Computed values

Q: What does DFT (PBEsol) give for monoclinic Hf₀.₇₅Zr₀.₂₅O₂, space group P21/c, doped with lanthanum (6.25% of cation sites) and containing 1.56% compensating oxygen vacancies (stress-free, Hf₂₃Zr₇La₂O₆₃ SQS supercell, one configuration)?
A: The εr^S (static, mean) is 19.6, the minimum principal value of the static relative permittivity tensor at fixed strain is 16.3, the intermediate principal static dielectric constant (strain-clamped) is 20.5 and the largest eigenvalue of the static dielectric tensor at fixed strain is 22.0.

Q: What does DFT (PBEsol) give for P42/nmc ZrO₂ containing 6.25 cation% Al, 3.12 cation% Ce and compensating vacancies on 1.56% of O sites (stress-free, Zr₂₉Al₂CeO₆₃ SQS supercell, one configuration) (remark: the same calculation in r2SCAN+rVV10 missed its lab check; the tetragonal cell is distorted, and is tetragonal only on average)?
A: The εr^S (static, mean) is 39.4, the minimum principal value of the static relative permittivity tensor at fixed strain is 21.6, the intermediate principal static dielectric constant (strain-clamped) is 45.9 and the largest eigenvalue of the static dielectric tensor at fixed strain is 50.7.

Q: What does DFT-LDA give for Ta-doped m-ZrO₂ (space group P21/c), 12.5% Ta and 3.12% charge-compensating vacancies on the cation sites (stress-free, Zr₂₇Ta₄O₆₄ SQS supercell, one configuration)?
A: The εr^S (static, mean) is 20.0, the minimum principal value of the static relative permittivity tensor at fixed strain is 16.4, the intermediate principal static dielectric constant (strain-clamped) is 21.0 and the largest eigenvalue of the static dielectric tensor at fixed strain is 22.6.

Q: What does r2SCAN meta-GGA give for Pca2₁ Hf₀.₅Zr₀.₅O₂ with 3.12% Ca on cation sites, compensated by vacancies on 1.56% of O sites ((001) layer biaxially strained by -1%, one Zr₁₆Hf₁₅CaO₆₃ quasirandom cell, no configurational averaging) (remark: not checked against measurements)?
A: The εr^S (static, mean) is 22.8, the static dielectric constant perpendicular to the film plane at constant strain is 24.9, the mean high-frequency relative permittivity is 4.82, the long-axis (a) static dielectric constant, strain-clamped is 19.8, the ε22(0), electronic plus ionic, at fixed strain is 23.7 and the clamped static relative permittivity along the polar axis c is 24.9.

Q: What does DFT-LDA give for the anatase polymorph of TiO₂ with substitution of 2 Ti by La and 2 O by F in every 8 formula units (most stable of the configurations tested, unstressed P1̄ structure, axes as in ideal anatase with a ≤ b, single-domain constant-strain values at 0 K) (remark: the same calculation in r2SCAN+rVV10 missed its lab check; the anatase cell is partly reconstructed)?
A: The directionally averaged static relative permittivity εr is 38.1, the total (electronic + ionic) dielectric constant along a is 29.0, the static dielectric constant along b is 55.8 and the static relative permittivity along the c axis is 29.4.

Q: What does r2SCAN+rVV10 give for Pca2₁ Hf₀.₅Zr₀.₅O₂ with 6.25% Sc on cation sites, compensated by vacancies on 1.56% of O sites ((111) layer biaxially strained by +3%, one Hf₁₅Zr₁₅Sc₂O₆₃ quasirandom cell, no configurational averaging) (remark: not checked against measurements)?
A: The εr^S (static, mean) is 29.3, the static dielectric constant perpendicular to the film plane at constant strain is 27.9, the mean high-frequency relative permittivity is 4.82, the long-axis (a) static dielectric constant, strain-clamped is 21.4, the ε22(0), electronic plus ionic, at fixed strain is 30.1 and the clamped static relative permittivity along the polar axis c is 36.3.

Q: What does r2SCAN meta-GGA give for monoclinic Hf₀.₅Zr₀.₅O₂, space group P21/c, with Gd on 12.5% and Ta on 12.5% of cation sites (stress-free, Hf₁₂Zr₁₂Gd₄Ta₄O₆₄ SQS supercell, one configuration)?
A: The εr^S (static, mean) is 20.2, the minimum principal value of the static relative permittivity tensor at fixed strain is 16.2, the intermediate principal static dielectric constant (strain-clamped) is 21.1 and the largest eigenvalue of the static dielectric tensor at fixed strain is 23.1.

Task: estimate the DFT (PBEsol) result for monoclinic Hf₀.₅Zr₀.₅O₂, space group P21/c, doped with scandium (6.25% of cation sites) and containing 1.56% compensating oxygen vacancies (stress-free, Hf₁₅Zr₁₅Sc₂O₆₃ SQS supercell, one configuration).
Answer: εr^S (static, mean) 19.1, minimum principal value of the static relative permittivity tensor at fixed strain 16.1, intermediate principal static dielectric constant (strain-clamped) 19.9 and largest eigenvalue of the static dielectric tensor at fixed strain 21.5

Q: What does DFT-LDA give for Pca2₁ HfO₂ with 3.12% Ca on cation sites, compensated by vacancies on 1.56% of O sites ((001) layer biaxially strained by 0%, one Hf₃₁CaO₆₃ quasirandom cell, no configurational averaging) (remark: not checked against measurements)?
A: The εr^S (static, mean) is 21.0, the static dielectric constant perpendicular to the film plane at constant strain is 21.4, the mean high-frequency relative permittivity is 5.09, the long-axis (a) static dielectric constant, strain-clamped is 18.9, the ε22(0), electronic plus ionic, at fixed strain is 22.7 and the clamped static relative permittivity along the polar axis c is 21.4.

Task: estimate the HSE06 hybrid DFT result for HfO₂ in the tetragonal P42/nmc phase with 6.25% yttrium and 6.25% niobium substitution on the cation sublattice (stress-free, Hf₂₈Y₂Nb₂O₆₄ SQS supercell, one configuration) (remark: the same calculation in r2SCAN+rVV10 missed its lab check; the tetragonal cell is distorted, and is tetragonal only on average; the cell is held, and may deform if free).
Answer: εr^S (static, mean) 41.8, minimum principal value of the static relative permittivity tensor at fixed strain 21.1, intermediate principal static dielectric constant (strain-clamped) 43.8 and largest eigenvalue of the static dielectric tensor at fixed strain 60.5

Q: What does r2SCAN meta-GGA give for polar orthorhombic (Pca21) HfO2 with Mg on 6.25% of the cation sites and compensating vacancies on 3.12% of the O sites ((111) film at +2% biaxial strain, one quasi-random Hf30Mg2O62 cell) (remark: not checked against measurements)?
A: The εr^S (static, mean) is 24.3, the static dielectric constant perpendicular to the film plane at constant strain is 24.0, the mean high-frequency relative permittivity is 4.56, the long-axis (a) static dielectric constant, strain-clamped is 20.6, the ε22(0), electronic plus ionic, at fixed strain is 25.6 and the clamped static relative permittivity along the polar axis c is 26.8.

Task: estimate the HSE06 hybrid DFT result for polar o-Hf₀.₅Zr₀.₅O₂ co-doped with cation-site Nb (12.5%) and anion-site N (6.25%) (stress-free, Hf₁₄Zr₁₄Nb₄O₆₀N₄ SQS supercell, one configuration).
Answer: εr^S (static, mean) 25.5, long-axis (a) static dielectric constant, strain-clamped 21.3, ε22(0), electronic plus ionic, at fixed strain 27.3 and clamped static relative permittivity along the polar axis c 28.0

Task: estimate the DFT-LDA result for an anatase cell of 8 TiO₂ units in which barium replaces 2 of the titanium atoms and 2 oxygen atoms are missing (most stable of the configurations tested, unstressed P1̄ structure, axes as in ideal anatase with a ≤ b, single-domain constant-strain values at 0 K) (remark: the same calculation in r2SCAN+rVV10 missed its lab check; the anatase cell is probably only metastable).
Answer: directionally averaged static relative permittivity εr 15.4, total (electronic + ionic) dielectric constant along a 17.1, static dielectric constant along b 12.8 and static relative permittivity along the c axis 16.3

Q: What does r2SCAN meta-GGA give for polar orthorhombic (Pca21) ZrO2 with Ca on 3.12% of the cation sites and compensating vacancies on 1.56% of the O sites ((001) film at +1% biaxial strain, one quasi-random Zr31CaO63 cell) (remark: not checked against measurements)?
A: The εr^S (static, mean) is 27.1, the static dielectric constant perpendicular to the film plane at constant strain is 29.4, the mean high-frequency relative permittivity is 4.96, the long-axis (a) static dielectric constant, strain-clamped is 22.4, the ε22(0), electronic plus ionic, at fixed strain is 29.4 and the clamped static relative permittivity along the polar axis c is 29.4.

Q: What does DFT (PBEsol) give for a perovskite SrTiO₃ supercell of 4 formula units with 1 Sr replaced by Ti and another 1 Sr removed (lowest-energy config. found, stress = 0, SG P1, pseudocubic a ≤ b ≤ c, single domain, 0 K, const. strain) (remark: the same calculation in r2SCAN+rVV10 missed its lab check; omits the quantum motion that keeps real SrTiO3 non-polar)?
A: The directionally averaged static relative permittivity εr is 25.2, the total (electronic + ionic) dielectric constant along a is 27.0, the static dielectric constant along b is 32.2 and the static relative permittivity along the c axis is 16.4.

Q: What does r2SCAN meta-GGA give for Pca2₁ HfO₂ with 12.5% Gd on cation sites, compensated by vacancies on 3.12% of O sites ((001) layer biaxially strained by -2%, one Hf₂₈Gd₄O₆₂ quasirandom cell, no configurational averaging) (remark: not checked against measurements)?
A: The εr^S (static, mean) is 21.3, the static dielectric constant perpendicular to the film plane at constant strain is 23.9, the mean high-frequency relative permittivity is 4.61, the long-axis (a) static dielectric constant, strain-clamped is 18.9, the ε22(0), electronic plus ionic, at fixed strain is 21.2 and the clamped static relative permittivity along the polar axis c is 23.9.